DFT results

compound	system	method	remark	surface density of contacts between the film's Pb and the electrode's Pt [per nm²]	minimum Pb(film)–Pt(electrode) interatomic distance d_min [Å]	average contact length d_avg from lead in the film to platinum in the electrode [Å]
a shorted capacitor of tetragonal (P4mm) PbTiO3 (001) between Pt(001) electrodes	17 cation planes thick, ending in PbO, fcc Pt strained to fit the film, abrupt single-domain model, with Sr in place of all the outermost cations at its top interface, polarized away from the top interface, at the interface that the polarization points toward	r2SCAN+rVV10	not checked against measurements	6.6	2.67	2.67